{"formula": "the reaction CH2C(O)CHC(CH2)O* → CH2C(O)CHC(CH)O* + H* on Pt(111)", "xc": "r2SCAN+rVV10//rev-vdW-DF2", "remark": "the same calculation in rev-vdW-DF2 missed its lab check", "ETS − EIS, with the adsorbed reactant as initial state [eV]": 0.95}
{"formula": "single Ca atom on freestanding graphene with a divacancy reconstructed into three pentagons and three heptagons", "xc": "RPBE on r2SCAN+rVV10 geometries", "remark": "the same calculation in r2SCAN+rVV10 missed its lab check", "binding energy at the most stable site, relative to the free atom (positive = bound) [eV]": 2.29, "ETS (through-sheet penetration, free atom = 0) [eV]": 5.87, "energy of the most strongly bound site measured from the adatom state on the pristine sheet [eV]": -1.94, "energy at the top of the pass-through path measured from the adatom state on the pristine monolayer [eV]": 6.23}
{"formula": "clean W(110)", "case": "reaction Mo(NtBu)2(NMe2)2 → Mo(NtBu)2(NMe2)* + NMe2* (Mo(NtBu)2(NMe2)2 = bis(tert-butylimido)bis(dimethylamido)molybdenum) at a full inhibitor layer of butanal (bound by butanal → C4H7O* + ½ H2; 4.0 per nm²), A = 1.48 nm², P = 10 Pa", "xc": "transition-state theory on optB88-vdW//r2SCAN+rVV10", "remark": "not checked against measurements; a structure isn't fully relaxed; from a constrained structure, not a true saddle; the final products' energy is unknown; the inhibitors move aside, over an unknown barrier; with estimated vibrations", "log10 of the net rate per site in s⁻¹ at 150 °C, ignoring competing reactions": -52.3, "log10 of the net rate per site in s⁻¹ at 250 °C, ignoring competing reactions": -43.6, "log10 of the net rate per site in s⁻¹ at 350 °C, ignoring competing reactions": -37.6}
{"formula": "amorphous In-Ga oxide (In:Ga = 3:1)", "case": "Ga atom (bonded to 5 O at 1.83 to 2.21 Å), defect-free, quenched sample 4", "xc": "HSE06 on r2SCAN geometries", "remark": "such values missed their lab check; a learned potential made the glass", "⁷¹Ga quadrupolar coupling constant C_Q [MHz]": -20.0}
{"formula": "a-InGaZnO (In:Ga:Zn = 4:2:3)", "case": "H atom (neighbours Ga at 1.58 Å (which has 3 O), In at 2.41 Å (5 O); nearest O at 2.64 and 2.73 Å) at an O vacancy holding one H (charge +1; as H on metal; the missing O was bonded to 1 In, 1 Ga and 1 Zn; nearest metals Ga at 2.0 Å, Zn at 2.0 Å, In at 2.2 Å, In at 3.2 Å and In at 3.3 Å)", "xc": "r2SCAN", "remark": "such values missed their lab check, which had only other elements; a learned potential made the glass; includes a lasting rearrangement of the glass", "²H quadrupole coupling constant C_Q [MHz]": 0.072, "asymmetry ηQ of the quadrupole coupling tensor": 0.09}
{"formula": "amorphous-phase InGaZnO4", "case": "O atom (bonded to 2 In and 1 Ga at 1.87 to 2.20 Å), quenched sample no. 8, free of defects", "xc": "HSE06 on r2SCAN geometries", "remark": "such values missed their lab check; a learned potential made the glass", "NQCC C_Q for ¹⁷O [MHz]": 4.29}
{"formula": "gas-phase dissociative ionization e⁻ + SiF2(OtBu) → SiF2 + OtBu⁺ (rearranged) + 2 e⁻", "xc": "PBE0-D3(BJ)//ωB97X-D3(BJ)", "remark": "not checked against measurements", "thermochemical onset at 0 K [eV]": 8.87}
{"formula": "a-Ga-Zn-O (cation ratio Ga:Zn = 1:2)", "case": "O atom (bonded to 3 Zn; 3.76 Å from the defect) at an O vacancy holding two H (charge +2; as one H on metal and a hydroxyl; the missing O was bonded to 1 Ga and 3 Zn; nearest metals Ga at 1.9 Å, Zn at 1.9 Å, Zn at 2.1 Å, Zn at 2.8 Å and Zn at 3.3 Å)", "xc": "HSE06 on r2SCAN geometries", "remark": "such values missed their lab check; a learned potential made the glass", "NQCC C_Q for ¹⁷O [MHz]": 3.99}
{"formula": "gas-phase dissociation HfCpMe2 → HfCpMe + CH3", "xc": "PBE0-D3(BJ)//ωB97X-D3(BJ)", "remark": "not checked against measurements", "ΔE_diss(0 K) [eV]": 3.11}
{"formula": "cleavage of the Al–N(CH3)2 bond in adsorbed Al(N(CH3)2)Cl2, yielding AlCl2* + N(CH3)2*, on Al/Ni-terminated NiAl(110)", "xc": "rev-vdW-DF2", "remark": "this method missed its lab check", "ETS − EIS, with the adsorbed reactant as initial state [eV]": 0.95, "transition-state energy referenced to the vapour-phase reactant [eV]": -1.22}
{"formula": "C on the O site near the a-SiO2/a-InGaZnO4 heterointerface (interface model 2)", "case": "2.0 angstroms inside the InGaZnO4 (amorphous) from interface 1", "xc": "HSE06", "remark": "one site in one model; one charge is only metastable; the glass itself may hold the carrier; a nearby site is lower; a lower state of another sort isn't counted; includes a wider rearrangement of the stack; an unsure charge correction; this method missed its lab check", "(+3/+2) charge transition level above the a-InGaZnO4 VBM [eV]": 2.74}
{"formula": "a-In-Zn-O (cation ratio In:Zn = 1:3)", "case": "O atom (bonded to 1 In and 3 Zn; 3.42 Å from the defect) at an O vacancy (charge +2; the missing O was bonded to 2 In and 2 Zn; nearest metals In at 2.2 Å, Zn at 2.5 Å, Zn at 2.5 Å, In at 2.7 Å and In at 3.2 Å)", "xc": "HSE06 on r2SCAN geometries", "remark": "such values missed their lab check; a learned potential made the glass", "NQCC C_Q for ¹⁷O [MHz]": 4.31}
{"formula": "reaction Ir(MeCp)(chd)* → Ir(cyclo[CH2CHCHCHCHCH])(MeCp)* + H* on Ir(111)", "case": "chd: 1,3-cyclohexadiene", "xc": "r2SCAN+rVV10//rev-vdW-DF2", "remark": "the same calculation in rev-vdW-DF2 missed its lab check", "ETS − EIS, with the adsorbed reactant as initial state [eV]": 0.63, "transition-state energy referenced to the vapour-phase reactant [eV]": -0.94}
{"formula": "splitting of V(NH2)4⁺ in vacuum into neutral V(NH2)3 and the NH2 cation", "xc": "ωB97M-V//ωB97X-D3(BJ)", "remark": "not checked against measurements; unsure, as CCSD(T) disagrees", "dissociation energy D_0 [eV]": 7.22}
{"formula": "amorphous In-Ga-Zn oxide (In:Ga:Zn = 2:1:2)", "case": "O atom (bonded to 4 In; 3.21 Å from the defect) at interstitial H (charge +1; as a hydroxyl; nearest metals Zn at 2.5 Å, Zn at 2.5 Å, Zn at 2.5 Å, In at 2.6 Å and In at 2.7 Å)", "xc": "HSE06 on r2SCAN geometries", "remark": "such values missed their lab check; a learned potential made the glass; the structure isn't a minimum in HSE06", "NQCC C_Q for ¹⁷O [MHz]": -2.83}
{"formula": "Mo3S3Br", "sg": "R-3", "case": "r2SCAN-optimized geometry", "xc": "HSE06", "⟨vF⟩ [×10⁵ m/s]": 2.32}
{"formula": "silicon", "case": "Al_Si–Fe_i pair, charge 0, spin 3/2, about Cs symmetry, nucleus: Si with 4 Si at 2.32 to 2.39 Å and 1 Fe at 2.50 Å, 2.5 Å from the atom with the most spin", "xc": "PBEsol on HSE06 geometries", "remark": "the isotropic part lacks core polarization", "²⁹Si a_iso [MHz]": 2.73, "b(²⁹Si) (A∥ = a + 2b) [MHz]": 0.84}
{"formula": "Ta–I bond cleavage in adsorbed TaI, leaving Ta* and I*, on TaSi2(10-12) with Si termination", "xc": "rev-vdW-DF2", "remark": "this method puts whole depositions too far uphill; the surface itself rearranges", "reaction energy with each species adsorbed separately [eV]": 0.98}
{"formula": "vacancy-compensated Sm-doped Pca2₁ Hf0.5Zr0.5O2, Sm on 18.8% of cation sites and vacancies on 4.69% of O sites", "case": "fully relaxed, single Hf13Zr13Sm6O61 SQS", "xc": "r2SCAN+rVV10", "remark": "the polar phase is strongly distorted; a more distorted form of the stress-free polar phase is lower", "Bader charge of Sm (average) [e]": 2.20, "Bader charge of Hf (average) [e]": 2.72, "Bader charge of Zr (average) [e]": 2.67, "Bader charge of O (average) [e]": -1.36}
{"formula": "amorphous Al2O3 with 7.2 F per nm²", "case": "intact adsorbed BCl3, coverage 0.90 per nm²", "xc": "r2SCAN on r2SCAN+rVV10 geometries", "remark": "one small patch, and a learned potential made the glass; the surface is metastable, as it has a lower form; partly dissociated, with a bond stretched by over 18%; at best metastable, as a reacted form is lower; a bond of the surface opens", "vacuum level (VL) shift due to the adsorbate, referenced to the adsorbate-free surface [eV]": 0.14}
{"formula": "w-Al0.83Sc0.17N:Gd with Gd at 8.33% of cation sites", "case": "zero stress, single Al36Sc8Gd4N48 SQS, homogeneous polarization switching via the nonpolar h-BN-like phase", "xc": "r2SCAN", "c-axis spontaneous polarization, half the polarization change on switching [μC cm⁻²]": 115.8}
{"formula": "baddeleyite-type hafnium oxide", "case": "S_O, Wyckoff position 4e, coordinated by 3 Hf and 1 O at 2.19 Å on average, chemical potentials chosen to minimize the formation energy, μ_S = 0 eV and μ_O = -2.99 eV referenced to the elements", "xc": "r2SCAN with HSE06 band edges", "remark": "not checked against measurements", "E_form (EF at midgap) [eV]": 2.22}
{"formula": "beta-TiCu4", "case": "r2SCAN-optimized geometry with lattice parameters b < a < c", "xc": "LAK", "ρ₀λ product along a (constant mean free path approximation) [×10⁻¹⁶ Ω m²]": 17.6, "ρλ along the b axis at constant λ [×10⁻¹⁶ Ω m²]": 11.8, "ρλ along the c axis at constant λ [×10⁻¹⁶ Ω m²]": 21.7, "ρλ product (constant mean free path, from the direction-averaged conductivity) [×10⁻¹⁶ Ω m²]": 16.0}
{"formula": "gas-phase reaction Hf(OEt)4 + H2O → Hf(OH)(OEt)3 + EtOH", "xc": "transition-state theory on CCSD(T)//PBE0-D3(BJ)", "remark": "not checked against measurements; the saddle lies below the separated products; the reactants first form a complex; the barrier from the reactants' complex may be much higher", "log10 of the effective first-order rate constant in s⁻¹ for 100 Pa of coreactant at 200 °C": 1.9, "log10 of the effective first-order rate constant in s⁻¹ for 100 Pa of coreactant at 300 °C": 1.8, "log10 of the effective first-order rate constant in s⁻¹ for 100 Pa of coreactant at 400 °C": 1.7}
{"formula": "CuAu-ordered GaAlAs2", "sg": "P-4m2", "case": "Cl_As, ordered alloy", "xc": "G₀W₀@r2SCAN + r2SCAN relaxation energies", "remark": "a charge may not be stable; not converged with the cell's size; not checked against measurements", "(0/−1) CTL above the VBM [eV]": 2.00}
{"formula": "densified vitreous SiO2", "case": "reaction Si-O + H2O → Si-OH + H-O of one molecule with one Si-O bond, one scissile bond of 1.62 Å selected for a low-lying transition state, with 4 O around the target Si and 2 Si around the leaving O, whose other bond is at 138° to it", "xc": "rev-vdW-DF2 on r2SCAN+rVV10 geometries", "remark": "the same calculation in r2SCAN+rVV10 missed its lab check on reaction energies; the glass is a bond-switching model", "reaction energy relative to the gas-phase molecule and the pristine glass (negative = exothermic) [eV]": -0.50}
{"formula": "V_O with NH added, near the amorphous HfO2/amorphous InGa3Zn2O8 interface", "case": "0.2 angstroms inside the HfO2 (amorphous) from interface 1", "xc": "HSE06", "remark": "one site in one model", "total spin magnetization in charge state 0 [μB]": 0.00}
{"formula": "clean RuAl(110) surface", "case": "surface Al atom (bonded to 6 Ru and 4 Al, and to Si of the adsorbate; 0.1 Å above the adsorbate-free surface's top heavy atom) beside intact adsorbed SiI4, coverage 1.00 × 10¹⁴ cm⁻²", "xc": "r2SCAN ΔSCF on r2SCAN+rVV10 geometries", "remark": "its lab check passed, but had no case like this; at best metastable, as a reacted form is lower", "ΔEB(Al 2p3/2) relative to the substrate line [eV]": 0.27, "Al 2p3/2 XPS shift due to initial-state effects, measured from the substrate's own peak [eV]": 0.43, "final-state contribution to the Al 2p3/2 core-level shift relative to the substrate peak [eV]": -0.16}
{"formula": "a-InGaZnO (In:Ga:Zn = 5:1:6)", "case": "O atom (neighbours Ga at 1.80 Å (which has 3 O), Zn at 2.10 Å (4 O), In at 2.32 Å (6 O), In at 2.34 Å (6 O); 2.58 Å from the defect) at an O vacancy (charge +1; the missing O was bonded to 1 In, 1 Ga and 2 Zn; nearest metals Ga at 1.7 Å, Zn at 1.8 Å, Zn at 2.0 Å, In at 2.6 Å and Zn at 3.3 Å)", "xc": "LAK on r2SCAN geometries", "remark": "not checked against measurements; a learned potential made the glass; this form is never the stable one in HSE06", "Fermi contact coupling A_iso of ¹⁷O [MHz]": -28.4, "smallest-magnitude ¹⁷O A-tensor principal component [MHz]": -18.1, "¹⁷O hyperfine tensor eigenvalue of second-largest magnitude [MHz]": -18.7, "¹⁷O hyperfine tensor eigenvalue of greatest magnitude [MHz]": -48.5}
{"formula": "ZnO (P63mc) with F on 2.08% of the O sites (8.8×10²⁰ cm⁻³)", "case": "periodic array of neutral dopants, at the undoped r2SCAN lattice, no spin-orbit coupling", "xc": "HSE06 on r2SCAN geometries", "remark": "not checked against measurements", "v_doped/v_undoped (band velocity at the Fermi surface, supercell folding corrected)": 1.01, "retained spectral weight (unfolded band, Fermi surface) [%]": 99, "proportion of the band's wavefunction weight on F sites at E = EF [%]": 0.7, "band weight on replaced host atom (undoped, at FS) [%]": 1.1}
{"formula": "vitreous In2O3", "case": "reaction In-O + HF → In-F + H-O of one molecule with one In-O bond, single 2.24 Å bond chosen for low ETS, 5 O around the attacked In and 4 In around the leaving O, whose other bonds make 97°, 101° and 135° with this one", "xc": "r2SCAN+rVV10", "remark": "a learned potential made the glass; the molecule falls apart with no barrier", "calculated cell bandgap at the Γ point after the reaction [eV]": 1.19}
{"formula": "hydrogenated amorphous silicon carbide (a-SiC:H, 42 at.% H, Si40C44H60 cell)", "case": "one H2O molecule, lowest-energy site in one cell, centered 2.12 Å from the nearest atom of the pristine glass, shortest H–H contact 1.82 Å", "xc": "rev-vdW-DF2 on r2SCAN+rVV10 geometries", "remark": "not checked against measurements; the glass is a bond-switching model", "energy of solution from the gas phase (negative if energetically favourable) [eV]": -0.16}